DFT results

Calculations on hexagonal close-packed aluminum with SCAN+rVV10 yield a mean density of states in a window of roughly ±0.4 eV centred on E_F of 0.399 states/eV per atom.
With AM05, we obtain for CsKBiF6 (#156) (remark: doubtful: the average over energy may be far from the value at the Fermi level itself, and can even change the other way) a mean density of states in a window of roughly ±0.4 eV centred on E_F of 0.298 states/eV per atom.
With TASK, we obtain for Zr3S2 (#139) a mean density of states in a window of roughly ±0.4 eV centred on E_F of 0.398 states/eV per atom.
With AM05, we obtain for rutile vanadium dioxide (#136) a mean density of states in a window of roughly ±0.4 eV centred on E_F of 0.583 states/eV per atom, a spin polarization P close to the Fermi level of 69.51 % and a largest single-site spin moment (m_max) of 1.013 Bohr magnetons.
Calculations on ZrScRh10 (C2/m) (-0.75% uniaxial strain along [100]) with r²SCAN yield a mean density of states in a window of roughly ±0.4 eV centred on E_F of 1.072 states/eV per atom, an E_strained − E_unstrained of 0.523 meV/atom and a uniaxial stress σ (positive in tension) of -1.648 GPa.
Calculations on Sn2GePb9 (#156) with r²SCAN yield a mean density of states in a window of roughly ±0.4 eV centred on E_F of 0.315 states/eV per atom.
Calculations on Cu2CdGeSeSTe2 (#8) with optPBE-vdW yield a mean density of states in a window of roughly ±0.4 eV centred on E_F of 0.183 states/eV per atom.
Calculations on alpha-Sn (Fd-3m) with HSE yield a mean density of states in a window of roughly ±0.4 eV centred on E_F of 0.034 states/eV per atom.